{"formula": "BaEuCu2S2F2", "sg": "#99", "xc": "DFT-r2SCAN", "mean Bader basin volume V_Bader of Ba [Å^3]": 23.2, "mean Bader basin volume V_Bader of Eu [Å^3]": 18.2, "mean Bader basin volume V_Bader of Cu [Å^3]": 12.7, "mean Bader basin volume V_Bader of S [Å^3]": 23.7, "mean Bader basin volume V_Bader of F [Å^3]": 13.5}
{"formula": "CaMg8Ni4", "sg": "#139", "xc": "DFT-r2SCAN", "volume [Å³ per atom]": 18}
{"formula": "ZrTi2Mn", "sg": "#71", "xc": "DFT-r2SCAN", "remark": "metallic, and in good metals electrons carry most of the heat", "bulk/shear modulus ratio": 2.09, "longitudinal sound velocity [km s⁻¹]": 6.02, "transverse sound velocity [km s⁻¹]": 3.25, "mean sound velocity v_m [km s⁻¹]": 3.63, "Debye temperature θ_D [K]": 423, "minimum phonon thermal conductivity [W m-1 K-1]": 1.1}
{"formula": "BaHf2F11", "sg": "Ibam", "xc": "DFT-HSE06", "calculated single-spin-channel band gap [eV]": 9.34}
{"formula": "C22H17P", "sg": "#4", "xc": "r2SCAN+rVV10", "mean Bader basin volume V_Bader of C [Å^3]": 11.5, "mean Bader basin volume V_Bader of H [Å^3]": 6.5, "mean Bader basin volume V_Bader of P [Å^3]": 15.4}
{"formula": "Ba3RhAg", "sg": "#11", "xc": "DFT-r2SCAN", "mean Bader basin volume V_Bader of Ba [Å^3]": 36.7, "mean Bader basin volume V_Bader of Rh [Å^3]": 39.0, "mean Bader basin volume V_Bader of Ag [Å^3]": 50.7}
{"formula": "ScAu3", "sg": "#139", "xc": "DFT-r2SCAN", "elastic constant C11 [GPa]": 170, "elastic constant C12 [GPa]": 102, "elastic constant C13 [GPa]": 128, "elastic constant C33 [GPa]": 177, "elastic constant C44 [GPa]": 64.5, "elastic constant C66 [GPa]": 28.6}
{"formula": "BaMnB2O5", "sg": "#14", "xc": "r2SCAN+U", "occupation n_2p per O atom": 5.1, "occupied O 2p band center relative to the valence band maximum [eV]": -4.16}
{"formula": "Sr4AuBi2Sb2", "sg": "C2/m", "xc": "r2SCAN+rVV10", "Au–Sb nearest-neighbor distance [angstrom]": 2.67, "Bi–Bi nearest-neighbor distance [angstrom]": 3.08, "Sr–Au nearest-neighbor distance [angstrom]": 3.16}
{"formula": "YBiCu2O2Se2", "sg": "P4mm", "xc": "r2SCAN shifted to the HSE06 gap", "refractive index in the long-wavelength limit": 2.95, "high-frequency relative permittivity": 8.72, "refractive index n (λ = 589 nm)": 3.27, "long-wavelength refractive-index anisotropy": 0.090, "birefringence at 589 nm": 0.034, "direct absorption edge (α = 1 μm⁻¹) [eV]": 1.45}
{"formula": "Mg3Cu7Si4", "sg": "#12", "xc": "DFT-r2SCAN", "occupation n_3d per Cu atom": 9.7, "occupied Cu 3d band center relative to the Fermi level [eV]": -3.79, "occupation n_3p per Si atom": 3.7, "occupied Si 3p band center relative to the Fermi level [eV]": -3.68}
{"formula": "VAgAu4", "sg": "#47", "xc": "DFT-r2SCAN", "modulus of rigidity [GPa]": 30.4, "modulus of elasticity [GPa]": 84.8, "transverse contraction ratio": 0.40, "volumetric mass density [g/cm^3]": 15.3, "bulk modulus [GPa]": 133, "Ranganathan–Ostoja-Starzewski anisotropy index": 6.7}
{"formula": "Cu(NH3)2CO3", "sg": "P21/c", "xc": "r2SCAN+U+rVV10", "mean Bader basin volume V_Bader of Cu [Å^3]": 10.8, "mean Bader basin volume V_Bader of C [Å^3]": 3.2, "mean Bader basin volume V_Bader of O [Å^3]": 14.8, "mean Bader basin volume V_Bader of N [Å^3]": 14.5, "mean Bader basin volume V_Bader of H [Å^3]": 3.0}
{"formula": "CeOsSi3", "sg": "I4mm", "xc": "DFT-r2SCAN", "elastic constant C11 [GPa]": 218, "elastic constant C12 [GPa]": 53.3, "elastic constant C13 [GPa]": 81.9, "elastic constant C33 [GPa]": 242, "elastic constant C44 [GPa]": 68.7, "elastic constant C66 [GPa]": 67.3}
{"formula": "FrZn2F6", "sg": "#162", "xc": "DFT-r2SCAN", "reflectivity at 450 nm [%]": 2, "reflectivity at 550 nm [%]": 15, "reflectivity at 633 nm [%]": 12, "reflectivity at 650 nm [%]": 11}
{"formula": "PdPtCuIn", "sg": "#119", "xc": "DFT-r2SCAN", "volume [Å³ per atom]": 15}